## ordered AlAs0.25Sb0.75 (space group Cmmm)
DFT-LDA results
density of states within about 0.2 eV of the Fermi level: 0.446 states/eV per atom

## Al3Pt2 (space group P-3m1)
DFT (PBEsol) results
density of states within about 0.2 eV of the Fermi level: 0.173 states/eV per atom
Drude plasma energy (mean over directions): 5.432 eV
Drude plasma energy (in the basal plane): 5.931 eV
Drude plasma energy (along c): 4.263 eV
resistivity times mean free path, ρλ (mean over directions): 17.12 10⁻¹⁶ Ω m²
resistivity times mean free path, ρλ (in the basal plane): 14.35 10⁻¹⁶ Ω m²

## C5Nb2Ta2W (space group R-3m), +1% biaxial strain in the (0001) plane
r2SCAN meta-GGA results
remark: doubtful: the k-mesh, or the interpolation on it, may be too coarse
density of states within about 0.2 eV of the Fermi level: 0.371 states/eV per atom

## Ta3V3GaGe (space group R3)
DFT (PBEsol) results
density of states within about 0.2 eV of the Fermi level: 1.501 states/eV per atom